First-principles data

- amorphous HfO2 with 6.7 OH per nm², reaction Hf(NMe2)4 → HfC8H24N4(H)* (in which the surface's O-H bond parts, with what it took from the surface in brackets; Hf(NMe2)4 = tetrakis(dimethylamido)hafnium) at a full inhibitor layer of 1,2-ethanedithiol (bound by ethanedithiol + OH* → C2H5S2* + H2O; 3.3 per nm²), less one molecule per cell,, 1.19 nm² cell, gas at 10 Pa: transition-state theory on rev-vdW-DF2//r²SCAN+rVV10 (remark: not checked against measurements; from a constrained structure, not a true saddle; one patch of a glass that a learned potential made; the product can fall back, so it assumes a further step that takes 1 s; with estimated vibrations) log₁₀ of the net reaction rate per surface site (s⁻¹) at 150 °C, side reactions ignored -3.8, log₁₀ of the net reaction rate per surface site (s⁻¹) at 250 °C, side reactions ignored -7.1, log₁₀ of the net reaction rate per surface site (s⁻¹) at 350 °C, side reactions ignored -9.3
- clean Cu(110), HfCl4 adsorbed on a full inhibitor layer of aniline (bound by aniline → C6H6N* + ½ H2; 3.7 per nm²), in-plane cell area 1.08 nm²: transition-state theory on r²SCAN+rVV10 (remark: not checked against measurements; with estimated vibrations) Arrhenius activation energy of molecular desorption at 250 °C 0.63 eV, log10 of the prefactor of molecular desorption in s⁻¹ at 250 °C 17.3, log10 of the molecular desorption rate constant in s⁻¹ at 150 °C 9.8, log10 of the molecular desorption rate constant in s⁻¹ at 250 °C 11.3, log10 of the molecular desorption rate constant in s⁻¹ at 350 °C 12.2
- clean Mo(110), reaction MoO2Cl2 → MoO2Cl* + Cl* at a full inhibitor layer of iodoethane (bound by EtI → C2H5* + I*; 2.6 per nm²), less one molecule per cell,, 1.54 nm² supercell, gas pressure 10 Pa: transition-state theory on r²SCAN+rVV10 (remark: not checked against measurements; an upper limit; the inhibitors move aside, over an unknown barrier; with estimated vibrations) log10 of the reactive sticking probability at 400 °C 0.0
- clean Ru(0001), Co(CO)3(NO) adsorbed on a full inhibitor layer of (dimethylamino)trimethylsilane (bound by SiMe3(NMe2) → SiC5H14N* + ½ H2; 1.9 per nm²), 1.57 nm² supercell, gas pressure 10 Pa: transition-state theory on optB88-vdW//r²SCAN+rVV10 (remark: not checked against measurements; it binds more strongly between the inhibitors; with estimated vibrations) log10 of the fractional coverage of physisorbed or chemisorbed intact molecules in equilibrium with the gas at 250 °C, not counting reactions -8.9